An O atom (bonded to 2 In and 1 Ga; 2.84 Å from the defect) at an O vacancy (charge 0; the missing O was bonded to 3 In and 1 Zn; nearest metals Zn at 1.5 Å, In at 2.1 Å, In at 2.1 Å, In at 2.6 Å and In at 3.5 Å) in amorphous indium gallium zinc oxide with an atomic ratio of In:Ga:Zn = 2:1:1 was studied in LAK on r²SCAN geometries (remark: such values missed their lab check; a learned potential made the glass; it may ionize in a larger cell), where its ¹⁷O quadrupole coupling C_Q (eQV_zz/h) equals 4.40 MHz.
Within HSE06, the C_Al–Ga_Al center in corundum (Al₂O₃) (charge 0, spin 1/2, about C1 symmetry, nucleus: O with 1 C at 1.39 Å and 3 Al at 1.96 to 2.17 Å, 1.39 Å from the atom with the most spin) (remark: this charge is never the stable one) is found to have a p-orbital spin population in the atom's PAW sphere of 0.041 electrons.
The reaction Al-O + NH3 → Al-NH2 + H-O of one molecule with one Al-O bond in amorphous LaAlO3 (at one 1.79 Å bond picked as typical, with the attacked Al bonded to 4 O, and the leaving O to 2 Al and 1 La at angles of 93° and 126° to the bond) was studied in r²SCAN+rVV10 (remark: this method missed its lab check on reaction energies; a learned potential made the glass; other bonds change too; the search is unsure in glasses with a metal; the attacked bond doesn't fully break; includes a lasting rearrangement of the glass), where its ΔG of reaction at 25 °C, 1 bar per gas equals 1.66 eV, its ΔG of reaction at 400 °C, 1 bar per gas equals 2.31 eV and its ΔG of reaction at 900 °C, 1 bar per gas equals 3.14 eV.
the Si→Ti substitution at the coincident-site-lattice interface of C54 TiSi₂(001) and TiN(111) with N termination (substituting on the most open Si site, one antisite atom per 1.38 nm², matched at 7:19 surface cells, rotated by 4.2°, TiN strained by -3.1% and -3.6%, with a the shortest axis and c the longest) was studied in r2SCAN (remark: not checked against measurements; an idealized interface, with no sites tried inside the TiN), where its segregation energy from substitutional solution in the TiSi₂ bulk (negative when the solute is bound) equals -2.75 eV.
Within r²SCAN+rVV10, the band of the bend of OH bonded to Si (mixed with the Si-O stretch of OH bonded to Si; motion of the slab's own bonds; the lower in wavenumber of 2 such; one mode per cell) at the reacting site before the step O-SiMe3* + WF6 → O-WF5* + SiMe3F (earlier: SiMe3(NMe2) binds at O-H and loses NMe2 as HNMe2) on hydroxylated (101) face of α-cristobalite SiO₂ with 4.9 OH nm⁻² present as single silanols (1.6 nm² surface cell) (remark: such values missed their lab check in r2SCAN+rVV10) is found to have a harmonic normal-mode frequency of 885 cm⁻¹.
Within PBEsol, antipolar orthorhombic (Pbca) ZrO2 with Ce on 12.5% of the cation sites (clamped to the polar phase's (001) plane at -2% biaxial strain, in its own lowest orientation, one quasi-random Zr28Ce4O64 cell) (remark: not checked against measurements) is found to have a minimum pseudocubic lattice parameter of 5.000 Å, a middle pseudocubic lattice parameter of 5.184 Å and a length of the longest pseudocubic cell edge of 5.295 Å.
Within PBEsol on r²SCAN geometries, migration of the aluminum vacancy in Al₃Nb (I4/mmm) (matrix self-diffusion) (remark: not checked against measurements; activation energies built on it missed their lab check) is found to have a barrier to migration parallel to the (001) plane of 0.87 eV and an upper bound on the migration barrier for three-dimensional diffusion of 1.20 eV.
oxygen vacancy with incorporated hydrogen near the interface between amorphous Al₂O₃ and the amorphous InGa₃Zn₂O₈ beneath it (2.0 angstroms inside the Al₂O₃ (amorphous) from interface 1) was studied in HISS (remark: one site in one model; the defect moves or rebonds away from this site; an unsure charge correction; a lower structure may be missing; the passivant doesn't stay bonded at the defect; includes a wider rearrangement of the stack; not checked against measurements), where its detachment energy of hydrogen as a free atom when the Fermi level lies at the valence band edge of amorphous InGa₃Zn₂O₈ equals 6.21 eV, its binding energy of H relative to a free H atom (positive if bound), Fermi level at midgap of amorphous InGa₃Zn₂O₈ equals 4.30 eV and its H binding energy with EF at the conduction band edge of a-InGa₃Zn₂O₈ (free-atom reference, positive = bound) equals 2.40 eV.